With HSE06 on r²SCAN geometries, we obtain for an O atom (bonded to 1 In and 2 Zn; to 1 In and 3 Zn without the defect; 2.95 Å from the defect) at an O vacancy (charge 0; the missing O was bonded to 3 In and 1 Zn; nearest metals In at 1.9 Å, In at 2.2 Å, Zn at 2.3 Å, In at 2.3 Å and Zn at 3.2 Å) in amorphous In-Ga-Zn oxide (In:Ga:Zn = 4:2:3) (remark: such values missed their lab check; a learned potential made the glass; it may ionize in a larger cell) a ¹⁷O quadrupole coupling constant (C_Q) of 4.41 MHz.
With LAK on r²SCAN geometries, we obtain for an O atom (bonded to 1 In, 1 Ga and 1 Zn at 1.80 to 2.07 Å) in amorphous 1:3:2 indium-gallium-zinc oxide (pristine, quenched model 1) (remark: such values missed their lab check; a learned potential made the glass) a ¹⁷O quadrupole coupling constant (C_Q) of 3.21 MHz.
With HSE06 on r²SCAN geometries, we obtain for an O atom (bonded to 1 Ga and 3 Zn; 3.64 Å from the defect) at interstitial H (charge -1; as H on metal; nearest metals Zn at 1.7 Å, Zn at 2.0 Å, Zn at 2.2 Å, Zn at 3.0 Å and Ga at 3.2 Å) in amorphous Ga-Zn oxide (Ga:Zn = 1:5) (remark: such values missed their lab check; a learned potential made the glass; usually not the lowest form at this charge) a ¹⁷O quadrupole coupling constant (C_Q) of 2.99 MHz.
With HSE06 on r²SCAN geometries, we obtain for an O atom (bonded to 1 In, 1 Ga and 2 Zn; 2.89 Å from the defect) at an O vacancy holding one H (charge +1; as H on metal; the missing O was bonded to 2 Ga and 1 Zn; nearest metals Ga at 1.7 Å, Zn at 1.8 Å, Ga at 2.1 Å, Zn at 3.6 Å and In at 3.6 Å) in a-InGaZnO$_4$ (cooling rate 3 K/ps) (remark: such values missed their lab check; a learned potential made the glass; includes a lasting rearrangement of the glass) a ¹⁷O quadrupole coupling constant (C_Q) of -1.79 MHz.
Calculations on an O atom (bonded to 2 In and 1 Zn at 1.97 to 2.13 Å) in amorphous In-Ga-Zn oxide (In:Ga:Zn = 5:1:3) (defect-free, quenched sample 3) with r2SCAN (remark: such values missed their lab check; a learned potential made the glass) yield a ¹⁷O quadrupole coupling constant (C_Q) of 2.94 MHz and a η$_Q$ of 0.73.
With LAK on r²SCAN geometries, we obtain for an O atom (bonded to 3 Ga; 3.72 Å from the defect) at an O vacancy holding one H (charge +1; as H on metal; the missing O was bonded to 3 Ga; nearest metals Ga at 1.7 Å, Ga at 1.8 Å, Ga at 2.4 Å, Ga at 3.0 Å and Ga at 3.1 Å) in amorphous Ga$_2$O$_3$ (remark: such values missed their lab check; a learned potential made the glass; includes a lasting rearrangement of the glass) a ¹⁷O quadrupole coupling constant (C_Q) of 4.73 MHz.
With r2SCAN, we obtain for an O atom (bonded to 2 Ga and 1 Zn; 2.84 Å from the defect) at an O vacancy holding one H (charge -1; as H on metal; the missing O was bonded to 2 Ga and 2 Zn; nearest metals Ga at 1.8 Å, Zn at 2.6 Å, Zn at 2.8 Å, Zn at 3.3 Å and Zn at 3.4 Å) in amorphous gallium-zinc oxide (1:2 Ga:Zn) (remark: such values missed their lab check; a learned potential made the glass; metals trap two of the electrons, and in HSE06 such forms are almost never as stable as charge +1; includes a lasting rearrangement of the glass) a ¹⁷O quadrupole coupling constant (C_Q) of 5.04 MHz and a η$_Q$ of 0.62.
With LAK on r²SCAN geometries, we obtain for an O atom (bonded to 2 In, 1 Ga and 1 Zn; 3.15 Å from the defect) at an O vacancy (charge +2; the missing O was bonded to 1 In, 1 Ga and 2 Zn; nearest metals Zn at 1.7 Å, In at 2.3 Å, Ga at 2.5 Å, Zn at 3.1 Å and Zn at 3.3 Å) in amorphous 1:1:2 indium-gallium-zinc oxide (remark: such values missed their lab check; a learned potential made the glass; includes a lasting rearrangement of the glass; the sign means little, as η is near 1) a ¹⁷O quadrupole coupling constant (C_Q) of -4.00 MHz.